| Crystal | Method | Cell volume per atom [Å³ per atom] |
|---|---|---|
| γ-Nb4N3 | r2SCAN meta-GGA | 11.9 |